DFT results

## rearranged form of amorphous HfO2 with F, then modified (added HF: 1.7 per nm²), recoil ejection of HfF from the surface, kick along the outward normal to the group HfF as a whole, which has 4 Hf-F and 1 Hf-O bonds to the surface and whose Hf lies 1.84 Å below the highest atom, 1.19 nm² cell at 0 K
r2SCAN molecular dynamics results
remark: not checked against measurements; may be off, as the trajectory didn't conserve energy well; a learned potential made the glass
outward translational energy of desorbed HfF4 (estimated, 12.23 eV recoil): 0.53 eV